Simulation summary

α-In2Se3 homobilayer in the AbBcA BaCcB configuration with both tetrahedrally coordinated sides at the outer surfaces, compressive normal stress of 8 GPa across the layers, letters run bottom to top, capital letters denote anions; rev-vdW-DF2 (remark: not checked against measurements; rough, as the gap is nearly or fully closed; a layer's own planes slip at some shifts, so it may keep its form only by symmetry; the stacking is a saddle in r2SCAN+rVV10 once the layers' own planes may shear; sensitive to the choice of valence shells); interlayer spacing d (between the facing atomic planes): 2.274 Å